When RuO4 adsorbed on OCH3-covered SiO2(101) in the α-cristobalite phase with an areal density of 4.9 OCH3/nm² (lateral cell area: 1.63 nm²) is calculated with transition-state theory on ωB97M-V//r²SCAN+rVV10 (remark: not checked against measurements), the Arrhenius desorption activation energy of the intact molecule at 250 °C is 0.36 eV, the base-10 logarithm of the rate constant for desorption of the intact molecule in s⁻¹ at 150 °C is 11.1, the base-10 logarithm of the rate constant for desorption of the intact molecule in s⁻¹ at 250 °C is 11.9, the base-10 logarithm of the rate constant for desorption of the intact molecule in s⁻¹ at 350 °C is 12.5 and the base-10 logarithm of the rate constant for desorption of the intact molecule in s⁻¹ at 450 °C is 12.9. We ran transition-state theory on r²SCAN+rVV10 on MoF6 adsorbed on NH-covered TiN(111) with one group on every site that the next nitrogen layer would occupy (lateral cell area: 0.93 nm²) (remark: not checked against measurements; crowded by its periodic images; the adsorbed molecule is an ion) and found that its Arrhenius desorption activation energy of the intact molecule at 250 °C is 2.01 eV, its log10 of the pre-exponential factor for molecular desorption in s⁻¹ at 250 °C is 15.0, its base-10 logarithm of the rate constant for desorption of the intact molecule in s⁻¹ at 150 °C is -8.9, its base-10 logarithm of the rate constant for desorption of the intact molecule in s⁻¹ at 250 °C is -4.3, its base-10 logarithm of the rate constant for desorption of the intact molecule in s⁻¹ at 350 °C is -1.2 and its base-10 logarithm of the rate constant for desorption of the intact molecule in s⁻¹ at 450 °C is 1.0. We ran transition-state theory on rev-vdW-DF2//r²SCAN+rVV10 on RuO4 adsorbed on a full inhibitor layer of 1-hexyne (bound by BuCCH → C6H9* + ½ H2; 6.3 per nm²), less one molecule per cell, on bare Ru(0001) surface (lateral cell area: 1.57 nm²) (remark: not checked against measurements; it binds more strongly between the inhibitors; the adsorbed precursor is ionized, so this holds only at about one per cell; with estimated vibrations) and found that its Arrhenius desorption activation energy of the intact molecule at 250 °C is 0.59 eV, its base-10 logarithm of the rate constant for desorption of the intact molecule in s⁻¹ at 150 °C is 8.4, its base-10 logarithm of the rate constant for desorption of the intact molecule in s⁻¹ at 250 °C is 9.7 and its base-10 logarithm of the rate constant for desorption of the intact molecule in s⁻¹ at 350 °C is 10.6. We ran transition-state theory on optB88-vdW//r²SCAN+rVV10 on tris(methylcyclopentadienyl)yttrium adsorbed on a full inhibitor layer of (dimethylamino)trimethylsilane (bound by SiMe3(NMe2) + H* → SiC3H9* + C2H7N; 2.5 per nm²) on amorphous HfO2 with 6.7 OH per nm² (1.19 nm² cell) (remark: not checked against measurements; one patch of a glass that a learned potential made; with estimated vibrations) and found that its Arrhenius desorption activation energy of the intact molecule at 250 °C is 1.10 eV, its base-10 logarithm of the rate constant for desorption of the intact molecule in s⁻¹ at 150 °C is 5.1, its base-10 logarithm of the rate constant for desorption of the intact molecule in s⁻¹ at 250 °C is 7.6 and its base-10 logarithm of the rate constant for desorption of the intact molecule in s⁻¹ at 350 °C is 9.3. We ran transition-state theory on optB88-vdW//r²SCAN+rVV10 on WF6 adsorbed on a full inhibitor layer of acetylacetone (enol) (bound by Hacac → C5H7O2* + ½ H2; 2.7 per nm²), less one molecule per cell, on bare W(110) surface (lateral cell area: 1.48 nm²) (remark: not checked against measurements; with estimated vibrations) and found that its Arrhenius desorption activation energy of the intact molecule at 400 °C is 2.13 eV, its base-10 logarithm of the rate constant for desorption of the intact molecule in s⁻¹ at 250 °C is -2.9, its base-10 logarithm of the rate constant for desorption of the intact molecule in s⁻¹ at 400 °C is 1.7 and its base-10 logarithm of the rate constant for desorption of the intact molecule in s⁻¹ at 550 °C is 4.6. When HfCl4 adsorbed on a full inhibitor layer of (dimethylamino)trimethylsilane (bound by SiMe3(NMe2) → SiMe3(NMe2)*; 0.9 per nm²) on amorphous Al2O3 with 7.2 F per nm² (1.11 nm² cell) is calculated with transition-state theory on ωB97M-V//r²SCAN+rVV10 (remark: not checked against measurements; one patch of a glass that a learned potential made; the slab has a lower form; with estimated vibrations), the Arrhenius desorption activation energy of the intact molecule at 250 °C is 1.47 eV, the base-10 logarithm of the rate constant for desorption of the intact molecule in s⁻¹ at 150 °C is 0.0, the base-10 logarithm of the rate constant for desorption of the intact molecule in s⁻¹ at 250 °C is 3.4 and the base-10 logarithm of the rate constant for desorption of the intact molecule in s⁻¹ at 350 °C is 5.7. We ran transition-state theory on r²SCAN+rVV10 on acetylacetone (enol) adsorbed on bare cubic TaN(100), distorted (1.54 nm² cell) (remark: not checked against measurements; a structure isn't fully relaxed; the ideal slab's distortion is peculiar to this cell) and found that its Arrhenius desorption activation energy of the intact molecule at 250 °C is 3.41 eV, its log10 of the pre-exponential factor for molecular desorption in s⁻¹ at 250 °C is 20.2, its base-10 logarithm of the rate constant for desorption of the intact molecule in s⁻¹ at 150 °C is -20.4, its base-10 logarithm of the rate constant for desorption of the intact molecule in s⁻¹ at 250 °C is -12.6, its base-10 logarithm of the rate constant for desorption of the intact molecule in s⁻¹ at 350 °C is -7.4 and its base-10 logarithm of the rate constant for desorption of the intact molecule in s⁻¹ at 450 °C is -3.6. When MoF6 adsorbed on a full inhibitor layer of acetic acid (bound by AcOH → C2H3O* + O* + ½ H2; 3.9 per nm²) on bare Mo(110) surface (lateral cell area: 1.54 nm²) is calculated with transition-state theory on optB88-vdW//r²SCAN+rVV10 (remark: not checked against measurements; the adsorbed precursor is ionized, so this holds only at about one per cell; with estimated vibrations), the Arrhenius desorption activation energy of the intact molecule at 400 °C is 1.05 eV, the base-10 logarithm of the rate constant for desorption of the intact molecule in s⁻¹ at 250 °C is 5.2, the base-10 logarithm of the rate constant for desorption of the intact molecule in s⁻¹ at 400 °C is 7.5 and the base-10 logarithm of the rate constant for desorption of the intact molecule in s⁻¹ at 550 °C is 8.9.